Calculated properties

| crystal | symmetry | system | method | remark | result |
|---|---|---|---|---|---|
| U2SbN2 | P-3m1 | - | rev-vdW-DF2+SOC | - | density of states within about 0.2 eV of the Fermi energy 1.770 states/eV per atom; largest atomic spin magnetic moment 1.060 μ_B; highest atom-resolved orbital moment mL in absolute value 1.548 μ_B |
| Hf3Mn2Fe intermetallic | No. 123 | (110)-oriented surface, thickness t = 8.8 Å | HSE06 hybrid DFT | - | density of states within about 0.2 eV of the Fermi energy 0.424 states/eV per atom; spin polarization near the Fermi level -8.44 %; largest atomic spin magnetic moment 3.613 μ_B |
| TaCoCuAl intermetallic | No. 99 | - | DFT-LDA | - | density of states within about 0.2 eV of the Fermi energy 0.616 states/eV per atom; average Fermi velocity 3.659 10⁵ m/s |
| Ca2Pd2Bi intermetallic | No. 127 | - | rev-vdW-DF2 | - | density of states within about 0.2 eV of the Fermi energy 0.418 states/eV per atom |
| HgSb2 (mercury antimonide) | No. 141 | (110)-oriented surface, thickness t = 6.2 Å | DFT-LDA | doubtful | density of states within about 0.2 eV of the Fermi energy 0.716 states/eV per atom |
| Pd8Cu2In intermetallic | No. 12 | (100)-oriented surface, thickness t = 13.2 Å | r2SCAN meta-GGA | doubtful | density of states within about 0.2 eV of the Fermi energy 0.826 states/eV per atom |
| PtNi3Al6 intermetallic | No. 156 | (11-20)-oriented surface, thickness t = 4.1 Å | HSE06 hybrid DFT | - | density of states within about 0.2 eV of the Fermi energy 0.542 states/eV per atom |
| SrIrNiZn intermetallic | - | thin film exposing the (11-20) face, thickness ~8 Å, Pt replacing the outermost Ir atoms | r2SCAN meta-GGA | - | density of states within about 0.2 eV of the Fermi energy 0.628 states/eV per atom |